Simulation summary

According to HSE06, chlorine incorporated in place of oxygen in an amorphous Ga-Zn-O network (Ga-to-Zn ratio of 1 to 5) (O site, pre-defect bonds 1.82/1.84 Å to Ga and 1.98 Å to Zn, E_F = E_C, vs. ½Cl2 and ½O2) (remark: a learned potential made the glass; not checked against measurements; one site in one model; the ion has left its site, so it's more like an interstitial near a neutral vacancy) has a formation energy (charge -1) of 1.89 eV.
At the LDA level, polar orthorhombic HfO2 with Ce substituting for 3.12% of the cations (cell and ions relaxed to zero stress, single Hf31CeO64 SQS cell, single-domain state, 1 along the long axis, 3 along P measured from the fluorite phase) (remark: not checked against measurements) shows a piezoelectric constant e33 of -1.53 C/m², a piezoelectric constant e31 of -1.25 C/m², a piezoelectric constant e32 of -1.37 C/m², a piezoelectric constant e15 of -0.14 C/m² and a piezoelectric constant e24 of 0.71 C/m².
At the LAK level, Li2La2Ge3 [Cmcm] (r2SCAN structure, axes a < c < b) shows a ballistic conductance per area (across the (111) plane) of 0.110 ×10¹⁵ S/m².
According to PBEsol ΔSCF on r2SCAN+rVV10 geometries, a Hf atom (in Cl2Hf; bonded to 2 Cl, and to 3 Si of the surface) of reacted HfCl4 (split into Cl2Hf (on Si) and 2 × Cl (on Si)) on bare Si(100), with buckled dimers (p(2×2)) (coverage 0.85 per nm²) (remark: not checked against measurements; other products may be lower; less sure, as electrons probably drifted into a level that the hole pulls down; less sure for a transition metal in a compound) has a core-level Hf 4f7/2 binding-energy shift (relative to Hf bonded to 4 Cl in gaseous HfCl4) of -3.18 eV.
According to r2SCAN+rVV10, sphalerite-type Al0.83Sc0.17N with Gd occupying 12.5% of the cation sublattice (0 GPa, Al34Sc8Gd6N48 quasirandom supercell, single configuration) (remark: not checked against measurements) has an energy relative to the wurtzite phase of 93.9 meV per formula unit.
At the optB88-vdW//rev-vdW-DF2 level, CH4 adsorbed on Al/Ir-terminated IrAl(110) (remark: the same calculation in rev-vdW-DF2 missed its lab check on binding energies) shows a harmonic free energy of adsorption at 10 Pa (200 °C) of 0.65 eV, a harmonic free energy of adsorption at 10 Pa (300 °C) of 0.80 eV and a harmonic free energy of adsorption at 10 Pa (400 °C) of 0.95 eV.
At the r²SCAN level, NiAl [Pm-3m] (in shear on (123) along [11-1], other stresses relaxed) shows a distance between the Ni-Ni neighbours that the load stretches most (at 0% shear strain) of 2.860 Å, a distance between the Ni-Ni neighbours that the load stretches most (at 1.4% shear strain) of 2.877 Å, a distance between the Ni-Ni neighbours that the load stretches most (at 3.5% shear strain) of 2.905 Å, a distance between the Ni-Ni neighbours that the load stretches most (at 7% shear strain) of 2.963 Å, a distance between the Ni-Ni neighbours that the load stretches most (at 10.5% shear strain) of 3.030 Å and a distance between the Ni-Ni neighbours that the load stretches most (at 14% shear strain) of 3.110 Å.
According to harmonic transition-state theory on r2SCAN+rVV10//rev-vdW-DF2, the dissociation of adsorbed CNH2 into adsorbed CNH and H on W(110) (remark: the same calculation in rev-vdW-DF2 missed its lab check on barriers) has a log10 of the forward rate constant in s⁻¹ (200 °C) of 3.1, a log10 of the forward rate constant in s⁻¹ (300 °C) of 5.0, a log10 of the forward rate constant in s⁻¹ (400 °C) of 6.3 and a log10 of the backward rate constant in s⁻¹ (300 °C, per site at unit coverages) of -3.4.
According to ωB97M-V//ωB97X-D3(BJ), the gas-phase dissociative electron attachment e⁻ + Hf(MeCp)(NMe2)2 → Hf(MeCp)(NMe2) + NMe2⁻ (remark: not checked against measurements; a ground state's spin is unsure; spin-contaminated) has a thermochemical threshold energy at 0 K of 3.41 eV.
At the detailed balance with unit sticking on optB88-vdW//rev-vdW-DF2 level, CH3CHCHC(CH3)O on the Co/Si-terminated (100) surface of CoSi (remark: the same calculation in rev-vdW-DF2 missed its lab check on binding energies) shows a log10 of the desorption rate constant in s⁻¹ (200 °C) of -3.6, a log10 of the desorption rate constant in s⁻¹ (300 °C) of 0.4 and a log10 of the desorption rate constant in s⁻¹ (400 °C) of 3.1.
At the HSE06 on r2SCAN geometries level, a Zn atom (neighbours O at 1.87, 1.95 and 2.19 Å; H at 1.69 Å; nearest metal Ga at 2.91 Å; 1.69 Å from the defect) at an O vacancy holding one H (charge -1; as H on metal; the missing O was bonded to 1 Ga and 3 Zn; nearest metals Zn at 2.0 Å, Ga at 2.2 Å, Zn at 2.5 Å, Zn at 2.5 Å and Zn at 2.7 Å) in a-InGaZnO4 at a low density of 5.53 g/cm³ (remark: such values missed their lab check; a learned potential made the glass; it may ionize in a larger cell; metals trap two of the electrons, and in HSE06 such forms are almost never as stable as charge +1) shows a quadrupole coupling C_Q of ⁶⁷Zn of 23.8 MHz and a field-gradient asymmetry η of 0.61.
At the HSE06 on r2SCAN geometries level, an O atom (bonded to 1 In, 1 Ga and 1 Zn; 3.45 Å from the defect) at an O vacancy (charge +2; the missing O was bonded to 1 In and 3 Zn; nearest metals Zn at 2.0 Å, Zn at 2.3 Å, In at 2.4 Å, Zn at 2.6 Å and Zn at 3.3 Å) in amorphous oxide with a metal composition of In:Ga:Zn = 1:1:4 (remark: such values missed their lab check; a learned potential made the glass) shows a quadrupole coupling C_Q of ¹⁷O of 5.03 MHz.
At the B3LYP-D4/C-PCM level, the second intermediate in the aqueous cleavage of the Sn-O bond of Sn(CH3)(OH)2-OSn(OH)2CH3 (a cluster model of a tin-oxo resist) by H3PO4 (3 further explicit waters, etchant at 1 mol/L, a path on which the metal first binds the new group; at this point: with the bond whole and a new group other than water on the metal) shows a Sn-O distance (bond to the leaving group) of 2.079 Å.
At the DD-r2SCAN level, an interstitial iridium atom (Ir_i) in m-HfO2 (most stable geometry for each charge state) (remark: not checked against measurements) shows a relaxation volume (charge -1, Fermi level at the valence band top) of 11.4 Å³, a relaxation volume (charge -1, Fermi level at the conduction band bottom) of 10.2 Å³, a slope of the formation energy with tensile biaxial strain in the (001) plane (charge -1, Fermi level at the valence band top) of -234 meV/% and a slope of the formation energy with tensile strain under uniaxial stress along [100] (charge -1, Fermi level at the valence band top) of -82 meV/%.
At the RPBE level, the Cl_Sc substitutional defect at the Al3Sc(111)/Ru(0001) coincidence-lattice interface (solute coverage 1 atom per 0.87 nm², 3:13 coincidence cell, 16.1° rotation, Ru strained 2.7% and 2.7%) (remark: the same calculation in r2SCAN missed its lab check; an idealized interface, with no sites tried inside the Ru; the conductor would break within itself first) shows a Rice-Wang change in the work of separation per solute atom (negative if embrittling) (solute on the Al3Sc fracture surface) of -1.76 eV.
According to DD-r2SCAN, a rhodium-for-gallium substitution (Rh_Ga) in alpha-GaN (net spin moment: 1 μB for charge +1, 2 μB for charge 0) has a transition level above valence band (+1/0) of 1.58 eV and a transition level below conduction band (+1/0) of 2.11 eV.